Computed values

antiperovskite Ca3BiN [Pm-3m]
functional: DFT (r2SCAN)
position of the strongest infrared absorption band: 306 cm⁻¹
IIR of the strongest band: 4637 km/mol
total infrared intensity: 5180 km/mol
highest polar LO phonon frequency: 409 cm⁻¹

Al3BC3 [P63/mmc]
functional: DFT (r2SCAN)
position of the strongest infrared absorption band: 1569 cm⁻¹
IIR of the strongest band: 3156 km/mol
total infrared intensity: 10512 km/mol
highest polar LO phonon frequency: 1658 cm⁻¹

Bi3B5O12 [Pnma]
functional: r²SCAN+rVV10 and r²SCAN
position of the strongest infrared absorption band: 1337 cm⁻¹
IIR of the strongest band: 2753 km/mol
total infrared intensity: 20865 km/mol
highest polar LO phonon frequency: 1445 cm⁻¹

NaGdGeO4 [Pnma]
functional: r²SCAN and HSE06
position of the strongest infrared absorption band: 641 cm⁻¹
IIR of the strongest band: 583 km/mol
total infrared intensity: 4147 km/mol
highest polar LO phonon frequency: 847 cm⁻¹

vacancy-ordered double perovskite SnCs2Cl6 [Fm-3m]
functional: r²SCAN+rVV10 and r²SCAN
position of the strongest infrared absorption band: 301 cm⁻¹
IIR of the strongest band: 543 km/mol
total infrared intensity: 921 km/mol
highest polar LO phonon frequency: 322 cm⁻¹

NbCuS3 [Pnma]
functional: DFT (r2SCAN)
position of the strongest infrared absorption band: 158 cm⁻¹
IIR of the strongest band: 1285 km/mol
total infrared intensity: 2361 km/mol
highest polar LO phonon frequency: 440 cm⁻¹

hexagonal GaS
functional: r²SCAN+rVV10 and r²SCAN
position of the strongest infrared absorption band: 295 cm⁻¹
IIR of the strongest band: 456 km/mol
total infrared intensity: 498 km/mol
highest polar LO phonon frequency: 359 cm⁻¹

CsGdC2O6 [P-1]
functional: r²SCAN and HSE06
position of the strongest infrared absorption band: 1473 cm⁻¹
IIR of the strongest band: 1386 km/mol
total infrared intensity: 7359 km/mol
highest polar LO phonon frequency: 1596 cm⁻¹